DFT results

formula & space group & system & method & remark & result \\
\hline
alpha-PbO & - & native O interstitial & hybrid DFT (HSE06) & further charges may be stable & transition level above valence band (0/-2) 1.41 eV; transition level below conduction band (0/-2) 0.55 eV \\
ScAlTeO$_6$ & P-31c & Mg-on-Al substitution & hybrid DFT (HSE06) & further charges may be stable & transition level above valence band (0/-1) 0.76 eV; transition level below conduction band (0/-1) 4.53 eV \\
AgCd$_2$AlS$_4$ & I-42m & Al on the Cd site & hybrid DFT (HSE06) & - & transition level above valence band (+1/0) 2.43 eV; transition level below conduction band (+1/0) 0.04 eV \\
h-BN & - & Mg-on-B substitution paired with a B monovacancy & DFT (r2SCAN) & Mg_B–v_B(+1) can rearrange into a lower defect; Mg_B–v_B(0) can rearrange into a lower defect; Mg_B–v_B(0) has rearranged away from the named sites; Mg_B–v_B can rearrange into a lower defect & transition level above valence band (+1/0) -0.61 eV \\